Calculated properties

We ran PET-OMAD-S (machine-learned potential) on Co3NiSi8 (C2/m) (+1% uniaxial strain along [010], other dimensions held) and found that its elastic strain energy is 1.185 meV/atom and its σ (uniaxial, tension positive) is 3.008 GPa.
We ran MACE-MPA-0 (machine-learned potential) on Se (Pm-3m) (+2.4% biaxial strain in the (001) plane) and found that its elastic strain energy is 8.276 meV/atom and its mean biaxial stress (tension positive) is 2.436 GPa.
When BiSbAs2O10 (P-1) (+1% biaxial strain in the (100) plane) is calculated with MACE-MPA-0 (machine-learned potential), the elastic strain energy is 1.135 meV/atom and the mean biaxial stress (tension positive) is 1.220 GPa.
When a 2D sheet of WMoTe4 (+1.2% biaxial strain in its plane) is calculated with Stillinger-Weber (force field), the elastic strain energy is 3.469 meV/atom and the avg. in-plane σ2D (tension > 0) is 1.214 N/m.
We ran PBE on a 2D sheet of ScGe2SbSe5 (+3% biaxial strain in its plane) and found that its elastic strain energy is 13.30 meV/atom and its avg. in-plane σ2D (tension > 0) is 4.407 N/m.
We ran PBEsol on SnSiO4 (C2) (+0.8% uniaxial strain along [010]) and found that its elastic strain energy is 0.067 meV/atom and its σ (uniaxial, tension positive) is 0.212 GPa.
When zinc-blende InP (F-43m) (+1.5% uniaxial strain along [110], other dimensions held) is calculated with PET-MAD-S 1.6 (machine-learned potential), the elastic strain energy is 1.834 meV/atom and the σ (uniaxial, tension positive) is 1.571 GPa.
When hcp Ir (P6_3/mmc) (-2% biaxial strain in the (0001) plane) is calculated with MEAM (force field), the elastic strain energy is 32.46 meV/atom and the mean biaxial stress (tension positive) is -19.38 GPa.
When wurtzite GaN (P6_3mc) (+3.6% biaxial strain in the (0001) plane, other dimensions held) is calculated with PBE, the elastic strain energy is 37.28 meV/atom and the mean biaxial stress (tension positive) is 13.09 GPa.
We ran LDA on wurtzite AlN (P6_3mc) (-2.4% biaxial strain in the (0001) plane, other dimensions held) and found that its elastic strain energy is 22.34 meV/atom and its mean biaxial stress (tension positive) is -14.50 GPa.
We ran PET-OMat-S (machine-learned potential) on Sn2GeC (P-4m2) (-2% biaxial strain in the (001) plane) and found that its elastic strain energy is 4.716 meV/atom and its mean biaxial stress (tension positive) is -1.774 GPa.
When MgGeN2 (P3m1) (-2.25% biaxial strain in the (0001) plane) is calculated with PBE+D3(BJ), the elastic strain energy is 12.95 meV/atom and the mean biaxial stress (tension positive) is -7.809 GPa.
When Co2NiCu2 (R3m) (-0.5% biaxial strain in the (0001) plane) is calculated with MACE-MPA-0 (machine-learned potential), the elastic strain energy is 0.662 meV/atom and the mean biaxial stress (tension positive) is -1.893 GPa.
We ran PET-MAD-S 1.6 (machine-learned potential) on GaAl (P-3m1) (+2.4% biaxial strain in the (0001) plane) and found that its elastic strain energy is 4.139 meV/atom and its mean biaxial stress (tension positive) is 1.560 GPa.
We ran revPBE on InGaAs2 (Aem2) (-0.5% uniaxial strain along [001]) and found that its elastic strain energy is 0.112 meV/atom and its σ (uniaxial, tension positive) is -0.237 GPa.
When InGa3P2As2 (Pmm2) (-0.5% biaxial strain in the (001) plane) is calculated with MACE-MPA-0 (machine-learned potential), the elastic strain energy is 0.359 meV/atom and the mean biaxial stress (tension positive) is -0.489 GPa.
When forsterite (Mg2SiO4) (Pnma) (-3% uniaxial strain along [100]) is calculated with rigid-ion Morse (force field), the elastic strain energy is 4.474 meV/atom and the σ (uniaxial, tension positive) is -4.591 GPa.
We ran PBE+D3 on BaGaGeH (P3m1) (+4.5% biaxial strain in the (11-20) plane) and found that its elastic strain energy is 23.05 meV/atom and its mean biaxial stress (tension positive) is 3.339 GPa.
We ran PET-MAD-S 1.6 (machine-learned potential) on L10 CuNi (P4/mmm) (+3% uniaxial strain along [100]) and found that its elastic strain energy is 5.092 meV/atom and its σ (uniaxial, tension positive) is 4.672 GPa.
When wurtzite ZnO (P63mc) (+0.8% uniaxial strain along [1-100]) is calculated with MACE-MPA-0 (machine-learned potential), the elastic strain energy is 0.283 meV/atom and the σ (uniaxial, tension positive) is 0.915 GPa.
When W3MoS8 (P-6m2) (+1.2% uniaxial strain along [0001]) is calculated with GFN1-xTB (tight binding), the elastic strain energy is 0.606 meV/atom and the σ (uniaxial, tension positive) is 0.891 GPa.
When Ti2TaWN4 (P3m1) (+3% biaxial strain in the (0001) plane) is calculated with MACE-MPA-0 (machine-learned potential), the elastic strain energy is 35.59 meV/atom and the mean biaxial stress (tension positive) is 17.76 GPa.
We ran PET-MAD-S 1.6+D3(BJ) (machine-learned potential) on PHF2 (P212121) (+2% biaxial strain in the (001) plane) and found that its elastic strain energy is 0.737 meV/atom and its mean biaxial stress (tension positive) is 0.407 GPa.
When InGa3As4 (P-43m) (+2.4% biaxial strain in the (001) plane, other dimensions held) is calculated with LDA (remark: doubtful: it includes the strain energy of another functional's geometry), the elastic strain energy is 17.95 meV/atom.